Simulation summary

otherwise bare GaN(10-10), reaction H2(g) + C2H5* → H* + C2H6(g) (exchange with a surface group; the molecule's H atom bonds to the surface group's C atom, and the rest of the molecule stays on the surface) at a surface Ga atom, with an H-terminated N neighbour, 1.32 nm² supercell | r2SCAN+rVV10 (remark: not checked against measurements) | E_a (relative to the adsorbed state): 1.15 eV | transition-state energy relative to the separated reactants: 0.99 eV | ΔE‡_rev (adsorbed products): 1.01 eV | ΔE‡_overall, largest rise from any state to a subsequent one, desorption step included: 1.15 eV
reaction MoOCl4* → MoCl4* + O* on Si-terminated Mo3Si(110) precovered with 3.0 N(CH3)2 per nm², 1.35 nm² of surface per periodic cell | harmonic transition-state theory on rev-vdW-DF2 (remark: this method missed its lab check on clean surfaces' barriers; the barrier may be too high, as the path starts above the reactants' lowest state; the saddle has no imaginary mode on a rigid slab; the layer rearranges into a higher form than its reference, and a lower one may exist; may be too fast, as any rise to the separated fragments isn't counted) | log10 k_f(200 °C) in s⁻¹: 8.1 | log10 k_f(300 °C) in s⁻¹: 9.0 | log10 k_f(400 °C) in s⁻¹: 9.6 | log10 γ (reaction probability per gas-phase collision with the surface, no blocking by the layer, 300 °C): 0.0
an O vacancy with added H near the interface of amorphous HfO2 on amorphous SiO2, 2.0 Å into the amorphous HfO2 from interface 1 | HISS (remark: one site in one model; the defect moves or rebonds away from this site; a lower structure may be missing; the passivant doesn't stay bonded at the defect; a nearby site is lower; a lower state of another sort isn't counted; not checked against measurements) | binding energy with respect to atomic H (positive = exothermic binding), q = +2 → +2: 0.44 eV
H-covered Si(111), reaction SnH4(g) + H* → SnH3* + H2(g) (exchange with a surface group; the molecule's Sn atom gives one of its own H atoms to the leaving group, and takes the surface's) at a surface Si atom, 1.15 nm² cell | r2SCAN+rVV10 | Δμ_z per cell (z outward, surface after the step minus surface before, any gaseous product removed): -0.02 e Å
gas-phase reaction HfF(OMe)3 → Hf(OMe)3 + F | a collision-limit estimate on PBE0-D3(BJ) (remark: not checked against measurements) | log10 of an upper bound on the high-pressure rate constant in s⁻¹ at 200 °C: -53.3 | log10 of an upper bound on the high-pressure rate constant in s⁻¹ at 300 °C: -40.8 | log10 of an upper bound on the high-pressure rate constant in s⁻¹ at 400 °C: -32.1
a Ge dangling bond (backed by two Si and one Ge) with added NH2 near the interface of SiO2 on relaxed Si0.5Ge0.5(001), 0.9 Å into the Si0.5Ge0.5 from interface 1 | HSE06 (remark: one site in one model) | integrated spin density in charge state 0: 0.00 μ_B
zinc-blende GaP, interstitial B atom, most stable configuration on the diffusion path | PBEsol (remark: a rival form or path lies close; not checked against measurements) | lowest principal elastic dipole moment at charge -1 and E_F = E_v (positive sign: defect expands the lattice): -3.6 eV | P_2 (principal elastic dipole components ordered P_1 ≤ P_2 ≤ P_3, positive = expansive), q = -1, E_F = E_VBM: 0.5 eV | maximum eigenvalue of the elastic dipole tensor P_ij for q = -1 and E_F = E_VBM (positive = expansive): 16.1 eV
antipolar orthorhombic (Pbca) HfO2 with Ce on 12.5% of the cation sites, clamped to the polar phase's (001) plane at -2% biaxial strain, in its own lowest orientation, one quasi-random Hf28Ce4O64 cell | PBEsol (remark: not checked against measurements) | relative energy with respect to the ferroelectric Pca2_1 film: -34.5 meV per formula unit
aqueous reaction [Y(C2H7O7P2)(H2O)6]2+ + H2O ⇄ [Y(C2H6O7P2)(H2O)7]+ + H+, ligand, in any protonation state: 1-hydroxyethane-1,1-diphosphonate | LC-ωPBE-D3(BJ)/SMD//B3LYP-D4 with no outer waters and a literature proton hydration energy (remark: the same calculation in ωB97M-V/SMD missed its lab check; the method's mean absolute error on like measurements is 4.1 log units) | pK_a at 25 °C: 0.4
reaction CH3* → CH2* + H* on Al-terminated Al3Ti(110) precovered with 8.6 CH3 per nm², 1.4 nm² of surface per periodic cell | RPBE//rev-vdW-DF2 (remark: the surface itself rearranges; the layer rearranges into a lower form than its reference; an adsorbed state may be short-lived; the layer has a lower arrangement that the search missed; the layer is metastable; only an estimate, as no saddle converged) | reverse reaction barrier with respect to separately adsorbed products: 1.00 eV
hydroxylated monoclinic HfO2(-111) with terminal and bridging OH densities of 2.3 and 2.3 nm⁻² respectively, band of the bend of OH bonded to Hf and Ru (mixed with the antisymmetric Ru-C stretch of CH bonded to two C and Ru; the lower in wavenumber of 2 such; one mode per cell) at the reacting site after the step O-H* + Ru(EtCp)(dmpd) → O-Ru(EtCp)* + Hdmpd (dmpd = 2,4-dimethylpentadienyl), cell covering 1.3 square nanometres | r2SCAN+rVV10 (remark: the product may have lower forms) | assigned motion's contribution to the vibrational band: 21 %
gaseous TeCl(OtBu), name: (tert-butoxo)chlorotellurium | binary-encounter-Bethe (BEB) theory on G0W0 levels//ωB97X-D3(BJ) (remark: not checked against measurements) | total ionisation cross section σ_ion for 70 eV electrons: 21.9 Å² | total ionisation cross section σ_ion for 100 eV electrons: 21.0 Å² | total ionisation cross section σ_ion for 200 eV electrons: 16.4 Å² | total ionisation cross section σ_ion for 500 eV electrons: 9.44 Å² | total ionisation cross section σ_ion for 1000 eV electrons: 5.68 Å²
the gas-phase ligand exchange Ru(CH3)Cp(CO)2 + AlCl3 → RuCpCl(CO)2 + Al(CH3)Cl2 | r2SCAN-D4//ωB97X-D3(BJ) (remark: not checked against measurements; the saddle lies below the separated products) | ΔH‡(298 K) relative to separated reactants on the singlet surface: 43.6 kJ mol⁻¹
SiC [F-43m], Ga dopant on the Si sublattice at the C-core Lomer dislocation (pure edge), Burgers vector 1/2⟨110⟩, line along ⟨110⟩, glide plane (001), core structure: 5/7 ring, one defect per 12.3 Å of line | r2SCAN (remark: the crystal between the cell's cores is strongly sheared) | distance between gallium and its closest atom in the bulk, charge -1: 2.00 Å | Löwdin partial charge of Ga in the bulk for the -1 charge state: 0.53 e
α-cristobalite SiO2(101) with 4.9 single silanols per nm², band of the torsion of OH bonded to Si (one mode per cell) at the reacting site after the step O-Ru(C5H5)* + H2O + H2O → O-Ru(OH)* + CpH + H2O (earlier: RuCp2 binds at O-H and loses Cp as CpH), 1.6 nm² cell | PBEsol (remark: not checked against measurements; the product may have lower forms) | integrated IR absorption intensity per cell, polarised along the surface normal: 1.6 km/mol
rhombohedral LaAlO3 [R-3c], Be on La's site | DD-RSH-CAM (remark: r2SCAN misplaces the host's 4f levels; a charge may not be stable; the carriers may be the host's own; the host's gap may be too wide; this method missed its lab check) | E(+1/0) - E_VBM: 1.29 eV | E_CBM - E(+1/0): 5.12 eV
Mn_Si at the coincidence-site interface between C54 TiSi2(001) and WC-structure TaN(0001) terminated by Ta, solute density one per 1.38 nm², 7:19 coincidence cell, 4.2° rotation, TaN strained by -1.2% and -1.8%, cell setting with a shortest and c longest | r2SCAN (remark: this method missed its lab check; an idealized interface, with no sites tried inside the TaN; may depend strongly on the coverage; the host has moments that may be an artifact; the conductor would break within itself first) | Rice-Wang strengthening energy per solute atom (positive = strengthening, negative = embrittling), solute remaining on the TiSi2 surface: -0.19 eV | solute-induced change in the work of separation per unit area, with the solute left on the TiSi2 fracture surface: -0.02 J m-2
HCOOH adsorbed on Rh(111) precovered with 1.3 (Cp) per nm², 1.57 nm² cell | RPBE//rev-vdW-DF2 (remark: the same calculation in rev-vdW-DF2 missed its lab check on clean surfaces; an adsorbed state may be short-lived; the clean surface's cell may differ in width) | ΔΔE_ads vs. clean surface (positive = weaker binding): 0.06 eV
non-crystalline In–Ga–Zn oxide with [In]:[Ga]:[Zn] = 1:3:6, In atom (bonded to 5 O at 2.00 to 2.31 Å), undefected host, quenched structure no. 8 | LAK on r2SCAN geometries (remark: such values missed their lab check, which had only other elements; a learned potential made the glass) | ¹¹⁵In quadrupole coupling C_Q (eQV_zz/h): -373 MHz
dissociation of adsorbed TaBr into adsorbed Ta and Br on Al-terminated Al3Ta(110) precovered with 17.9 Ta per nm², 1.4 nm² of surface per periodic cell | RPBE//rev-vdW-DF2 (remark: this method puts whole depositions too far uphill) | reaction energy E_rxn, non-interacting separate adsorbates: -0.27 eV
non-crystalline In–Ga–Zn oxide with [In]:[Ga]:[Zn] = 3:2:1, 24 Ga atoms, undefected host, quenched structure no. 3 | r2SCAN with semicore states (remark: such values missed their lab check; a learned potential made the glass) | average magnitude of the ⁷¹Ga quadrupole coupling constant C_Q over all Ga atoms: 18.0 MHz | average absolute ⁷¹Ga NQCC (C_Q) across the 14 sites bonded to 4 O atoms: 18.6 MHz | average absolute ⁷¹Ga NQCC (C_Q) across the 10 sites bonded to 5 O atoms: 17.0 MHz
otherwise H-covered Ge(001)-2×1, reaction P(SiH3)3(g) → P(SiH3)2* + SiH3* (dissociative adsorption) at the two atoms of one dimer (bare Ge and bare Ge), 2.56 nm² cell | HSE06-D3(BJ)//r2SCAN+rVV10 with a ωB97M-V cluster correction (remark: not checked against measurements) | binding energy before reaction (negative if bound): -1.57 eV | overall reaction energy, from the separated reactants to the product: -2.31 eV
monolayer boron phosphide on a polar monolayer of α-In2Se3-type Ga2Se3, 2×2 on √3×√3 cells, rotated by 30°, the polar layer strained to fit, as the polar layer's dipole switches from away from boron phosphide to toward it | rev-vdW-DF2 (remark: not checked against measurements) | electrostatic potential step change, top minus bottom vacuum: 2.129 V | change in the valence band offset (boron phosphide's edge minus the polar layer's): -0.948 eV | change in the conduction band offset (boron phosphide's edge minus the polar layer's): -1.460 eV | change in the mean electrostatic potential at boron phosphide's atoms relative to the polar layer's: 0.972 V
allyl-radical-loss fragmentation channel of gaseous Zr(allyl)Cl3 under electron impact, yielding ZrCl3⁺ and 2 e⁻ | CCSD(T)//ωB97X-D3(BJ) (remark: not checked against measurements) | thermochemical reaction threshold ΔE(0 K): 10.66 eV